Simulation summary

| compound | symmetry | case | theory | remark | result | expt. |
|---|---|---|---|---|---|---|
| CaCuSb | P6₃/mmc | - | DFT-r2SCAN | - | formation energy -0.79 eV/atom | - |
| La2SbSe | Fd-3m | -1.2% biaxial strain in the (001) plane | PET-MAD-S 1.6 (machine-learned potential) | - | volume 31.0 Å³/atom | - |
| InV₄NiSe₈ | F-43m | - | DFT-PBEsol | - | bulk modulus 96 GPa | - |
| Na₂Ag₂GeSn | P-6m2 | - | DFT-r2SCAN | - | density of states within about 0.2 eV of the Fermi level 0.387 states/eV per atom | - |
| TaNi₂ | Fd-3m | - | DFT-HSE06 | - | bulk modulus 242 GPa | - |
| CaGaAsO | P6₃mc | - | HISS | - | bulk modulus 71 GPa | - |
| C₆H₆S₆ | P2₁/c | at 1.5 GPa | vdW-DF-cx | - | electron effective mass 1.40 m_e | - |
| Pb₆IrO | P-31m | - | DFT-PBEsol | - | elastic constant C33 61.84 GPa; elastic constant C44 3.72 GPa; Poisson's ratio (Hill average) 0.426; longitudinal speed of sound in a polycrystal 2.204 km/s; transverse speed of sound in a polycrystal 0.793 km/s; elastic Debye temperature 90.83 K | - |
| In3GaTe4 | Pmmm | -0.8% uniaxial strain along [010] | PET-OMAD-S (machine-learned potential) | - | energy relative to the unstrained cell 0.349 meV/atom; uniaxial stress, positive in tension -0.503 GPa | - |
| iron antimonate (FeSbO₄) | I4₁md | - | DFT-HSE06 | - | volume 11.0 Å³/atom | - |
| LaAs₂O₄I | P4/mmm | - | DFT-r2SCAN | - | density of states within about 0.2 eV of the Fermi level 0.061 states/eV per atom | - |
| KO2I | C2/c | - | DFT-HSE06 | - | calculated smallest direct gap 2.623 eV; median energy of the optical transitions 8.640 eV | - |
| hexagonal close-packed tantalum | - | - | DFT-HSE06 | doubtful | mean Fermi velocity 5.733 10⁵ m/s | - |
| bismuth(III) selenide (Bi₂Se₃) | P31c | - | DFT-r2SCAN | - | electron effective mass 0.25 m_e | Bi2Se3 (R-3m): electron mass = 0.16 m_e (density-of-states, from transport, extrapolated to band edge) |
| Pb₂CN₂Cl₂ | C2/m | - | DFT-r2SCAN | - | volume 21.5 Å³/atom | - |
| Cd₅ZnSSe₅ | P3m1 | - | SevenNet-0 (machine-learned potential) | - | formation energy -0.62 eV/atom | - |